First-principles data

When C$_6$H$_8$Br$_2$Cl$_4$N$_4$Pd [C2/c, #15] is calculated with r2SCAN+rVV10, the distance to the next valence band is 0.00 eV.

When ordered CdTe$_{0.2}$S$_{0.8}$ [R3m, #160] is calculated with r2SCAN+rVV10, the distance to the next valence band is 0.00 eV.

We ran r2SCAN+rVV10 on CsNaLiP [R3m] and found that its distance to the next valence band is 0.00 eV.

We ran r2SCAN+rVV10 on Ba$_2$GeS$_5$ [Cm, #8] and found that its distance to the next valence band is 0.33 eV.

We ran r2SCAN+rVV10 on C12H11Cl2N5O2 [P-1] and found that its distance to the next valence band is 0.29 eV.

When thorium titanium oxide (ThTiO$_4$) [I4$_1$/amd, #141] is calculated with r²SCAN, the distance to the next valence band is 0.00 eV.

When C11H18N2O3S2 [P-1] is calculated with r2SCAN+rVV10, the distance to the next valence band is 0.05 eV.

When Sr$_4$SiAs$_4$ [P$\bar{4}$3n, #218] is calculated with r2SCAN+rVV10, the distance to the next valence band is 0.00 eV.